At the HISS level, N on O's site in amorphous InGaZnO4 (cooled at 270 K/ps) (at an O site originally bonded to Ga at 1.90 Å, Ga at 2.04 Å, In at 2.12 Å, In at 2.30 Å) (remark: a learned potential made the glass; not checked against measurements, and a related check on crystals missed; one site in one model) shows an O vacancy filling energy relative to ½N2 (q = 0 empty, q = -1 filled, E_F at the CBM, negative if exothermic) of -0.53 eV and an O vacancy filling energy relative to ½N2 (q = +2 empty, q = -1 filled, E_F at the CBM, negative if exothermic) of 0.33 eV.
At the ωB97M-V/SMD//B3LYP-D4 with 12 explicit outer waters level, the ligand substitution [Co(H2O)6]²⁺ + C2H2N3⁻ ⇄ [Co(C2H2N3)(H2O)5]⁺ + H2O in aqueous medium (ligand, in any protonation state: 1,2,4-triazole) (remark: this method missed its lab check; the method's mean absolute error on like measurements is 1.8 log units) shows a log₁₀ K_bind (25 °C) of 6.0 and a standard reaction free energy ΔG° at 25 °C of -34.2 kJ mol⁻¹.
At the PBEsol on r2SCAN geometries level, a neutral Zr vacancy in ZrN (Fm-3m) (rich limits set by the pure elements or spontaneous vacancies, ignoring other compounds) (remark: not checked against measurements) shows an E_f (Zr-rich) of 2.97 eV and an E_f (N-rich) of 0.00 eV.
According to ωB97M-V//r2SCAN+rVV10, the reaction ZnCl2(NMe3)* + 2 H* (on O) → Zn vacancy holding 2 H + ZnCl2(NMe3)(g) at a top Zn atom (originally bonded to 3 O) on bare (10-10) surface of wurtzite ZnO (1.34 nm² cell) (remark: not checked against measurements; a state may be metastable) has an energy to desorb the etch product of 3.23 eV.
At the harmonic transition-state theory on RPBE//rev-vdW-DF2 level, the reaction HCO* → CH* + O* on Ni/Si-terminated NiSi(111) shows a log10(k_f/s⁻¹) at 200 °C of 5.5, a log10(k_f/s⁻¹) at 300 °C of 6.8, a log10(k_f/s⁻¹) at 400 °C of 7.8 and a log10 of the reverse rate constant in s⁻¹ at 300 °C, per site at unit coverages of -1.3.
According to r2SCAN+rVV10//rev-vdW-DF2, Ir(hfac)(CO) adsorbed on Ir(111) (hfac: hexafluoroacetylacetonate) (remark: the same calculation in rev-vdW-DF2 missed its lab check) has an E_f [Ir(s)/CH4(g)/H2O(g)/HF(g)/H2(g) references] of 11.03 eV.
At the r2SCAN on r2SCAN+rVV10 geometries level, a C atom (bonded to 3 H and C) of intact adsorbed BuSH on bare Rh(111) (coverage 1.01 per nm²) (remark: at best metastable, as a reacted form is lower) shows a ground-state QTAIM charge of C of -0.02 e, a C Bader charge (core-hole state, incl. hole charge) of -1.12 e and a Bader electrons gained by the adsorbate upon core-hole creation (overestimates the charge transfer) of 0.38.
At the detailed balance with unit sticking on RPBE//rev-vdW-DF2 level, ZrI3 adsorbed on Si-terminated ZrSi2(021) (axes c < a < b) (remark: the same calculation in rev-vdW-DF2 missed its lab check on binding energies) shows a log10(k_d/s⁻¹) for desorption at 200 °C of -5.5, a log10(k_d/s⁻¹) for desorption at 300 °C of -1.4 and a log10(k_d/s⁻¹) for desorption at 400 °C of 1.4.
At the r2SCAN+rVV10 level, the GaN(10-10)-supported Ta_5 cluster (bare support) (lowest form found, unreacted with the surface) (remark: this method missed its lab check; a larger cell may hold a lower, longer shape; rests on an intact structure that is metastable against reacting with the surface) shows a binding energy per atom relative to isolated adatoms (positive = bound) of 0.39 eV, a single-atom removal energy, referenced to an isolated adatom on the surface of 0.46 eV, an E/atom above the bulk metal of 1.80 eV, an average energy per atom needed to remove all atoms of the cluster from the surface to vacuum as free atoms of 6.51 eV and an E_3 + E_2 − E_N (adsorbed clusters, N the total number of atoms) of 2.25 eV.
According to B3LYP-D4/C-PCM, the second transition state in the aqueous cleavage of the Ge-O bond of Ge(OH)F2-OGe(OH)3 (a cluster model of GeO2) by HF (3 further explicit waters, etchant at 1 mol/L, associative path; at this point: Ge-O forms) has a Ge–O_LG distance (LG: leaving group) of 1.802 Å, a magnitude of the imaginary vibrational frequency of 62 cm-1, a length of the forming Ge–O bond of 3.107 Å and an attack angle relative to the bond to the leaving group of 72 degrees.
According to ωB97M-V//ωB97X-D3(BJ), gaseous TeF2 (name: tellurium difluoride) has a Te(5p) character of the attached electron's orbital at the anion's equilibrium geometry of 88 %, a F(2p) character of the attached electron's orbital at the anion's equilibrium geometry of 12 % and a r.m.s. radius of the attached electron's orbital in the geometry-optimised anion of 1.7 Å.
At the RPBE level, V_Zr–V_Al complex in Zr4Al3 (P6/mmm, no. 191) (remark: the same calculation in r2SCAN missed its lab check on diffusion in compounds; a lower path may exist) shows an E_m along c of 2.11 eV and a Q∥c (formation plus migration), stoichiometric crystal at 300 °C of 5.90 eV.
According to PBEsol + Landauer transport, C substituting for Si at the (101) twin boundary in C54 TiSi2 (1.24 solute atoms per nm², with a the shortest axis and c the longest) (remark: the same calculation in r2SCAN missed its lab check on pure metals' clean boundaries; may not be converged) has a Δγ_GB (specific resistance change from the clean GB) of 0.029 fΩ m², an AR of 0.999 fΩ m², a 1 − T̄ (T̄ = mean electron transmission probability) of 39.1 % and an area-normalised Landauer conductance, G/A of 0.3916 ×10¹⁵ S/m².
According to DFT-PBEsol, Heusler Pd2HfAl (r2SCAN structure) (remark: the lattice has imaginary phonons at 295 K in one or more functionals) has a ρ₀λ product (constant mean free path approximation) of 11.0 ×10⁻¹⁶ Ω m².
At the r2SCAN-D4//ωB97X-D3(BJ) level, the gas-phase ion-pair formation e⁻ + CF3CF2CH3 → CH3CF2CF2⁺ + F⁻ + e⁻ (parent molecule: 1,1,1,2,2-pentafluoropropane) (remark: not checked against measurements) shows an E_th (thermochemical, 0 K) of 10.55 eV.
According to r2SCAN-D4//ωB97X-D3(BJ), the gas-phase dissociative ionization e⁻ + NbCl5(PH3) → NbCl5 + PH3⁺ + 2 e⁻ (remark: not checked against measurements) has an E_th (thermochemical, 0 K) of 10.20 eV.
According to r2SCAN ΔSCF on r2SCAN+rVV10 geometries, an Al atom (bonded to 2 C, and to F of the surface) of intact adsorbed AlMe3 on amorphous Al2O3 with 7.2 F per nm² (coverage 0.90 per nm²) (remark: not checked against measurements; one small patch, and a learned potential made the glass; the surface is metastable, as it has a lower form; partly dissociated, with a bond stretched by over 18%; at best metastable, as a reacted form is lower; a bond of the surface opens) has an Al 2p3/2 core-level shift vs. Al bonded to 3 C in gas-phase Al(CH3)3 of 1.32 eV, an initial-state part of the Al 2p3/2 shift (relative to Al bonded to 3 C in gaseous AlMe3) of 2.12 eV and a final-state (screening) part of the Al 2p3/2 shift (relative to Al bonded to 3 C in gaseous AlMe3) of -0.80 eV.
According to PBEsol + defect scattering theory, a Co dopant on an Ir site in IrAl (Pm-3m, no. 221) (remark: not checked against measurements; may not be converged with the cell's size; spin-orbit coupling would change it) has a Δρ_0/c in the dilute limit of 4.58 μΩ cm per at.%.
At the LAK + defect scattering theory level, a Ga dopant on an Al site in NiAl (Pm-3m, no. 221) (remark: not checked against measurements) shows a Δρ_0/c in the dilute limit of 0.093 μΩ cm per at.%.
According to LAK + Boltzmann transport with a constant mean free path, Sc4BCl6 (Pbam, no. 55) (r2SCAN structure, axes c < a < b) (remark: the same calculation in r2SCAN missed its lab check; so anisotropic that a polycrystal's value can lie far from the mean) has an initial slope dρ_H/dB of the ordinary Hall resistivity for B ∥ a at 295 K (negative if electron-like) of -16.2 ×10⁻¹⁰ m³/C, a low-field Hall coefficient R_0 for H ∥ b at T = 295 K of -16.4 ×10⁻¹⁰ m³/C, a low-field ordinary Hall coeff. (295 K, B ∥ c, n-type negative) of -131 ×10⁻¹⁰ m³/C and a directionally averaged low-field Hall coefficient R_0 at T = 295 K of -54.5 ×10⁻¹⁰ m³/C.
According to PBE0-D3(BJ)//ωB97X-D3(BJ), the pre-reaction complex of the gas-phase protolysis MoO2I2 + N2H4 → MoO2(NH2NH)I + HI (singlet) (remark: not checked against measurements) has a H − H(separated reactants) at 298 K of -71.5 kJ mol⁻¹.
At the HSE06 ΔSCF on r2SCAN geometries level, a Ga atom (with a share of the trapped electrons; neighbours O at 1.91, 1.91 and 2.02 Å; nearest metal In at 2.86 Å; 1.4 Å from the defect) at an O vacancy (charge 0; the missing O was bonded to 1 In, 1 Ga and 1 Zn; nearest metals Ga at 1.4 Å, In at 1.8 Å, Zn at 2.4 Å, Zn at 3.2 Å and Zn at 3.3 Å) in amorphous In-Ga-Zn-O (In:Ga:Zn = 1:1:2) (remark: not checked against measurements; a learned potential made the glass) shows a Ga 2p chemical shift in binding energy, referenced to the average of all Ga sites in the defect-free film of -0.51 eV.
According to PBE0-D3(BJ)//ωB97X-D3(BJ), the gas-phase electron-impact dissociative ionization HfS + e⁻ → Hf⁺ + S + 2e⁻ (remark: not checked against measurements; includes a large, rough spin-orbit shift; an atom's spin-orbit lowering may be too small) has an E_th (thermochemical, 0 K) of 12.51 eV.
According to ωB97X-V, the reactant complex of the gas-phase oxidative addition Ni(PF3)3 + SiH2Cl2 → NiH(SiHCl2)(PF3)3 (singlet) has a Ni···Cl separation in the additional bonding contact between the reactants of 2.42 Å, a bond order (Mayer) of the additional Ni···Cl bonding interaction between the reactants of 0.32 and a Hirshfeld group charge Q of the atoms originating from the first reactant of -0.16 e.